Simulation summary

Task: estimate the HSE result for WMoSTe3 (P3m1) ((0001) in-plane biaxial strain of -2.4%).
Answer: calculated band gap 0.85 eV

Q: What does GGA-PBE give for HfMoP2 (Imm2) (-2.4% uniaxial strain along [001], other dimensions held)?
A: The calculated band gap is 0.00 eV.